Within HSE06 hybrid DFT, Li2AcPO (space group Cmcm, orthorhombic) is found to have a theoretical bandgap of 0.95 eV.
Within r2SCAN+U, CuMgMn4O8 (space group P1) is found to have an elastic stiffness constant C24 of 1.7 GPa, an elastic stiffness constant C25 of -4.6 GPa, an elastic stiffness constant C26 of -2.0 GPa, an elastic stiffness constant C34 of 5.5 GPa, an elastic stiffness constant C35 of 5.2 GPa and an elastic stiffness constant C36 of -1.3 GPa.
AgP2 (silver diphosphide) (space group C2/m, monoclinic) was studied in r2SCAN meta-GGA, where its Re(ε) at 633 nm equals 21 and its ε_2 at 633 nm equals 15.
TaNbGa2 (space group Pmc21, orthorhombic) was studied in r2SCAN meta-GGA, where its interband contribution to ε_2 at 0.5 eV equals 62, its interband contribution to ε_2 at 0.75 eV equals 45, its interband contribution to ε_2 at 1 eV equals 33, its interband contribution to ε_2 at 1.25 eV equals 28, its interband contribution to ε_2 at 1.5 eV equals 25 and its interband contribution to ε_2 at 2 eV equals 20.